Calculated properties

1. amorphous InGaZnO4 cooled from the melt at 270 K/ps, O atom (bonded to 1 In and 2 Ga; 3.13 Å from the defect) at an O vacancy (charge 0; the missing O was bonded to 2 In and 1 Ga; nearest metals In at 1.0 Å, In at 2.2 Å, Ga at 2.9 Å, Ga at 3.4 Å and Zn at 3.7 Å): LAK on r2SCAN geometries (remark: such values missed their lab check; a learned potential made the glass; the structure isn't a minimum in HSE06) ¹⁷O quadrupole coupling constant (C_Q) 4.87 MHz
2. SiF2I adsorbed on Si-terminated C54-TiSi2(111): rev-vdW-DF2 (remark: this method missed its lab check) ΔE_form (ref. HF(g), SiH4(g), HI(g), H2(g)) -4.00 eV
3. isolated neutral Ca–Ti atom pair, lowest electronic state found, head-on collision, vs. center-of-mass energy: scalar-relativistic Hartree-Fock (remark: not checked against measurements) turning-point distance for a collision energy of 3 eV 2.199 Å, turning-point distance for a collision energy of 10 eV 1.643 Å, turning-point distance for a collision energy of 30 eV 1.298 Å, turning-point distance for a collision energy of 100 eV 0.963 Å, turning-point distance for a collision energy of 300 eV 0.716 Å, turning-point distance for a collision energy of 1000 eV 0.4839 Å
4. ordered Hf0.5Zr0.5O2 (#7), N(O)–V(O), polar orthorhombic phase, Hf and Zr in alternate (001) planes, charge 0, spin 1/2, on the O site with 1 Hf and 2 Zr at a mean 2.11 Å and the O site with 2 Hf and 2 Zr at a mean 2.19 Å, about C1 symmetry, nucleus: O with 2 Zr at 2.06 to 2.13 Å and 1 Hf at 2.14 Å, 2.13 Å from the atom with the most spin: HSE smallest-magnitude principal value of the ¹⁷O hyperfine tensor -4.70 MHz, ¹⁷O A-tensor eigenvalue of intermediate magnitude -4.86 MHz, oxygen-17 hyperfine interaction tensor eigenvalue farthest from zero -13.9 MHz, A_iso^core(¹⁷O) 2.09 MHz
5. CH3C(CH3)NC adsorbed on the (111) face of NiSi terminated by both nickel and silicon and already bearing 13.0 silicon adatoms per square nanometer, periodic surface cell of 1.16 square nanometres: optB88-vdW//rev-vdW-DF2 (remark: the same calculation in rev-vdW-DF2 missed its lab check on clean surfaces) ΔE_form with CH4, NH3 and H2 gases as the energy reference 4.21 eV, adsorption energy penalty vs. the clean surface (positive = weaker binding) 0.63 eV
6. gaseous CH3CO, name: acetyl radical: PBE0-D3(BJ)//ωB97X-D3(BJ) (remark: not checked against measurements) vertical ionization energy 8.61 eV, first VDE of the corresponding monoanion 0.58 eV
7. inward diffusion of O at the Ni-terminated δ-Ni2Si(100) surface, axes b < a < c, the most weakly bound atom of an adsorbed layer of 5.7 O atoms/nm² (3 per cell), with the others left on the surface, from its most stable site up to 2.15 Å deep to that 2.15 to 4.3 Å deep: BEEF-vdW + harmonic transition-state theory on rescaled rev-vdW-DF2 geometries and vibrations (remark: not checked against measurements; a whole plane shifted sideways, so it may depend on the slab's size) lg(k/s⁻¹) at 200 °C -10.5, lg(k/s⁻¹) at 300 °C -6.4, lg(k/s⁻¹) at 400 °C -3.6
8. a-HfO2 (6.7 OH/nm²), Zr atom (in C8H25N4Zr; bonded to 4 N, and to 2 O of the surface) of reacted Zr(NMe2)4 (turned into C8H25N4Zr (with H from the slab, on Hf and O)), θ = 0.84 nm⁻²: PBEsol ΔSCF on r2SCAN+rVV10 geometries (remark: not checked against measurements; one small patch, and a learned potential made the glass; other products may be lower; less sure for a transition metal in a compound) core-level Zr 3d5/2 binding-energy shift (relative to Zr bonded to 4 N in gaseous Zr(NMe2)4) 0.51 eV
9. β-WB (Cmcm): r²SCAN (remark: not checked against measurements) (ħω_p,a)² 44.2 eV², squared Drude plasma frequency (ħω_p)² along b 54.5 eV², cc component of the squared intraband plasma frequency, (ħω_p,cc)² 67.7 eV²
10. gaseous Ge(SMe)4: PBE0-D3(BJ) molecular dipole moment 0.01 D, HOMO level -6.86 eV, calculated frontier orbital energy gap 5.82 eV, ZPE 413.6 kJ mol⁻¹, S°(298 K) 529 J/(mol K), harmonic frequency of the mode with the highest IR intensity 410 1/cm
11. amorphous multicomponent oxide with In, Ga and Zn cations in a mole ratio of 1:1:2, O atom (neighbours Zn at 1.83 Å (which has 3 O), Ga at 1.85 Å (4 O), Zn at 1.95 Å (5 O); 3.5 Å from the defect) at an O vacancy holding one H (charge +1; as H on metal; the missing O was bonded to 1 Ga and 2 Zn; nearest metals Ga at 1.8 Å, Zn at 2.0 Å, Zn at 2.5 Å, Zn at 3.5 Å and Zn at 3.7 Å): HSE06 on r2SCAN geometries (remark: such values missed their lab check; a learned potential made the glass) ¹⁷O quadrupole coupling constant (C_Q) 4.70 MHz, electric field gradient asymmetry parameter 0.60
12. a-InZnO (In:Zn = 1:3), O atom (bonded to 1 In and 3 Zn at 1.88 to 2.22 Å), sample 1, generated by quenching, no defect introduced: HSE06 on r2SCAN geometries (remark: such values missed their lab check; a learned potential made the glass) ¹⁷O quadrupole coupling constant (C_Q) 2.96 MHz
13. periodic (001) heterostructure of rutile-structured TiO2 and ZrO2, 2 + 1 cation planes per period, cell relaxed to zero stress, C2/c: GGA-PBEsol (remark: not checked against measurements; the rutile cell can't hold a distortion that may lower it) ω_min of the optical phonons at Γ (36-atom cell, nonanalytic term excluded) 34 1/cm, maximum zone-center optical frequency ω_max for the 36-atom cell excluding LO-TO splitting 788 1/cm
14. wurtzite Al0.67Sc0.33N with Mg on 4.17% of the cation sites and Hf on 4.17% of the cation sites, stress-free, one quasi-random Al28Sc16Hf2Mg2N48 cell, single domain: GGA-PBEsol (remark: the same calculation in r2SCAN+rVV10 missed its lab check) piezo coefficient d33 45.2 pm/V, piezo coefficient d31 -15.9 pm/V, piezo coefficient d15 -2.4 pm/V, effective piezoelectric coefficient d33,f of a clamped film along c 18.54 pm/V
15. gaseous SbPhCl, name: chloro(phenyl)antimony: ωB97M-V//ωB97X-D3(BJ) (remark: not checked against measurements) adiabatic IE 7.44 eV
16. isolated neutral Ti–Pd atom pair, ΔE = E_pair − ΣE_atom, lowest electronic state identified: scalar-relativistic Hartree-Fock (remark: not checked against measurements) pair potential V(r) at r = 0.25 Å 10395.7 eV, pair potential V(r) at r = 0.3 Å 6849.8 eV, pair potential V(r) at r = 0.35 Å 4593.3 eV, pair potential V(r) at r = 0.4 Å 3213.3 eV, pair potential V(r) at r = 0.45 Å 2315.9 eV, pair potential V(r) at r = 0.5 Å 1709.4 eV